DFT results

We ran derived from a search for surface states (r2SCAN) on Pb2MgUO6 (P21/c) (remark: may differ on a face or cut of like energy) and found that its fraction of the bulk semilocal band gap retained at the surface is 100 %. When double perovskite Sr₂ZnMoO₆ (I4/m) is calculated with derived from a search for surface states (r2SCAN) (remark: may differ on a face or cut of like energy), the fraction of the bulk semilocal band gap retained at the surface is 81 %. When SrMg2As2 (P-3m1) is calculated with derived from a search for surface states (r2SCAN), the fraction of the bulk semilocal band gap retained at the surface is 100 %. We ran derived from a search for surface states (r2SCAN+rVV10) on Ag1 In1 Mg2 S4 (Pmn2₁) and found that its fraction of the bulk semilocal band gap retained at the surface is 95 %. We ran derived from a search for surface states (r2SCAN+rVV10) on iridarsenite (IrAs2) (P21/c) (remark: may differ on a face or cut of like energy) and found that its fraction of the bulk semilocal band gap retained at the surface is 36 %. When Ba1 Mg2 Sb2 (P3̄m1) is calculated with derived from a search for surface states (r2SCAN+rVV10), the fraction of the bulk semilocal band gap retained at the surface is 100 %. When CdZn2Se3 (Cc) is calculated with derived from a search for surface states (r2SCAN+rVV10) (remark: may differ on a face or cut of like energy), the fraction of the bulk semilocal band gap retained at the surface is 98 %. We ran derived from a search for surface states (r2SCAN) on Al1 Ge1 Te3 (P3̄1m) and found that its fraction of the bulk semilocal band gap retained at the surface is 100 %. We ran derived from a search for surface states (r2SCAN+rVV10) on defect chalcopyrite CdGa₂Se₄ (remark: may differ on a face or cut of like energy) and found that its fraction of the bulk semilocal band gap retained at the surface is 66 %. We ran derived from a search for surface states (r2SCAN) on Ca5Si2N6 (C2/m) and found that its fraction of the bulk semilocal band gap retained at the surface is 56 %. When beta-TaON (P21/c) is calculated with derived from a search for surface states (r2SCAN) (remark: may differ on a face or cut of like energy), the fraction of the bulk semilocal band gap retained at the surface is 90 %. We ran derived from a search for surface states (r2SCAN+rVV10) on Ag2 Ge1 S4 Sr1 (I222) and found that its fraction of the bulk semilocal band gap retained at the surface is 100 %. When CaAl2Si2-type BaMg₂As₂ (P3̄m1) is calculated with derived from a search for surface states (r2SCAN), the fraction of the bulk semilocal band gap retained at the surface is 100 %. We ran derived from a search for surface states (r2SCAN) on CdTi2O5 (Cmcm) (remark: may differ on a face or cut of like energy) and found that its fraction of the bulk semilocal band gap retained at the surface is 90 %. When Ge2 O5 Ra1 (Cmce) is calculated with derived from a search for surface states (r2SCAN), the fraction of the bulk semilocal band gap retained at the surface is 99 %. We ran derived from a search for surface states (r2SCAN) on Ge1 Mg2 N4 Si1 (Pmn2₁) and found that its fraction of the bulk semilocal band gap retained at the surface is 80 %. When Hg1 N2 Si1 (Pna2₁) is calculated with derived from a search for surface states (r2SCAN), the fraction of the bulk semilocal band gap retained at the surface is 97 %. When Ga2 Ge1 N4 Zn1 (I4̄2m) is calculated with derived from a search for surface states (r2SCAN) (remark: may differ on a face or cut of like energy), the fraction of the bulk semilocal band gap retained at the surface is 88 %. When Ho1 In1 S2 (R3̄m) is calculated with derived from a search for surface states (r2SCAN+rVV10) (remark: 4f levels left out), the fraction of the bulk semilocal band gap retained at the surface is 100 %. When As1 Ge2 P3 Zn2 (C2) is calculated with derived from a search for surface states (r2SCAN) (remark: may differ on a face or cut of like energy), the fraction of the bulk semilocal band gap retained at the surface is 48 %. We ran derived from a search for surface states (r2SCAN) on As1 Ga1 S1 Zn1 (R3m) and found that its fraction of the bulk semilocal band gap retained at the surface is 100 %. We ran derived from a search for surface states (r2SCAN+rVV10) on Ag1 Ba1 La1 Te3 (Pnma) (remark: may differ on a face or cut of like energy) and found that its fraction of the bulk semilocal band gap retained at the surface is 76 %. We ran derived from a search for surface states (r2SCAN) on Ca1 Cd2 P2 (P3̄m1) (remark: may differ on a face or cut of like energy) and found that its fraction of the bulk semilocal band gap retained at the surface is 99 %. When cubic perovskite LaAlO₃ is calculated with derived from a search for surface states (r2SCAN) (remark: may differ on a face or cut of like energy; the crystal distorts in a learned potential), the fraction of the bulk semilocal band gap retained at the surface is 95 %. When ordered ZnTe₀.₇₅Se₀.₂₅ (P4̄3m) is calculated with derived from a search for surface states (r2SCAN+rVV10), the fraction of the bulk semilocal band gap retained at the surface is 100 %. When Ba7 O24 Sr1 Ti8 (I4mm) is calculated with derived from a search for surface states (r2SCAN) (remark: may differ on a face or cut of like energy), the fraction of the bulk semilocal band gap retained at the surface is 87 %. When O8 Pb6 Sn1 (F4̄3m) is calculated with derived from a search for surface states (r2SCAN), the fraction of the bulk semilocal band gap retained at the surface is 90 %. When dreyerite (BiVO₄) is calculated with derived from a search for surface states (r2SCAN), the fraction of the bulk semilocal band gap retained at the surface is 96 %. We ran derived from a search for surface states (r2SCAN+rVV10) on B1 Se3 Tl1 (Cc) and found that its fraction of the bulk semilocal band gap retained at the surface is 100 %. When MgO (Pm-3m) is calculated with derived from a search for surface states (r2SCAN) (remark: a learned potential puts a cut that couldn't be used 0.75 J/m² lower; the crystal distorts in a learned potential), the fraction of the bulk semilocal band gap retained at the surface is 55 %. When Ho3 O7 Ta1 (C222₁) is calculated with derived from a search for surface states (r2SCAN) (remark: 4f levels left out), the fraction of the bulk semilocal band gap retained at the surface is 97 %. When Cu2 Mg1 S4 Si1 (Pmn2₁) is calculated with derived from a search for surface states (r2SCAN), the fraction of the bulk semilocal band gap retained at the surface is 100 %.